First-principles data

At the PET-OMat-S (machine-learned potential) level, Nb2Mn3Rh [P63/mmc, No. 194] shows a formation energy from the elements of -0.25 eV per atom.
According to r2SCAN, Cu2SnS2Te [Imm2] has a formation energy from the elements of -0.32 eV per atom.
According to rVV10, RhSbSe4 [C2/m, No. 12] has a formation energy from the elements of -0.28 eV per atom.
At the HSE06 level, Nb5Cr [Cmmm, No. 65] (remark: doubtful: it includes the strain energy of another functional's geometry) shows a formation energy from the elements of 0.23 eV per atom.
At the HSE06 level, MgCd5S3Te3 [P3m1, No. 156] (remark: doubtful: it includes the strain energy of another functional's geometry) shows a formation energy from the elements of -0.71 eV per atom.
At the MACE-MPA-0 (machine-learned potential) level, Mg3Pd4Cd2 [P-3m1, No. 164] shows a formation energy from the elements of -0.54 eV per atom.
According to OFR2, FeIr4Si2 [R-3m, No. 166] has a formation energy from the elements of -0.42 eV per atom.
According to HSE06, Cd2PtSSe2 [P-3m1, No. 164] (remark: doubtful: it includes the strain energy of another functional's geometry) has a formation energy from the elements of -0.38 eV per atom.
At the HSE06 level, NaAg3HfS4 [Ima2] shows a formation energy from the elements of -0.80 eV per atom.
At the PBEsol level, TiTaPt2AlCu3 [Pmm2, No. 25] shows a formation energy from the elements of -0.36 eV per atom.
At the RPA@r2SCAN level, ScMoN2 [Pmm2, No. 25] shows a formation energy from the elements of -0.94 eV per atom.
According to HSE06, AuAlSiSe4 [I-4, No. 82] has a formation energy from the elements of -0.56 eV per atom.
According to PBEsol, In6GaN7 [R3, No. 146] (remark: doubtful: it includes the strain energy of another functional's geometry) has a formation energy from the elements of -0.23 eV per atom.
According to SCAN+rVV10, CaZnSi [P-6m2, No. 187] has a formation energy from the elements of -0.46 eV per atom.
According to r2SCAN, W2Al3C5 [R-3m, No. 166] has a formation energy from the elements of 0.20 eV per atom.
At the PET-OMat-S (machine-learned potential) level, Pd5Mn2Sb [I4/mmm, No. 139] (remark: not the ground state) shows a formation energy from the elements of -0.31 eV per atom.
At the PET-OMat-S (machine-learned potential) level, Sb4Te3 [R-3m, No. 166] shows a formation energy from the elements of -0.08 eV per atom.
According to PET-MAD-S 1.6+D3(BJ) (machine-learned potential), B7NP6 [I-4m2, No. 119] has a formation energy from the elements of -0.43 eV per atom.
At the rev-vdW-DF2 level, NbZr3Se6Te2 [P3m1, No. 156] shows a formation energy from the elements of -0.99 eV per atom.
According to MACE-MPA-0 (machine-learned potential), ScGe3S6H3 [R3m, No. 160] has a formation energy from the elements of -0.26 eV per atom.
At the r2SCAN+rVV10 level, Ca2RuIrO6 [C2/m, No. 12] (remark: doubtful: it includes the strain energy of another functional's geometry) shows a formation energy from the elements of -2.05 eV per atom.
According to SOGGA11, Mo2CrMn [Fm-3m] has a formation energy from the elements of 0.07 eV per atom.
At the PET-OMAD-S (machine-learned potential) level, InAl3N2As2 [Cmm2, No. 35] (remark: doubtful: it relaxed to a cell whose proportions differ from the given one's by over 8%) shows a formation energy from the elements of -0.44 eV per atom.
At the PET-OMat-S (machine-learned potential) level, Nb4CrCuB4 [P4/m, No. 83] shows a formation energy from the elements of -0.55 eV per atom.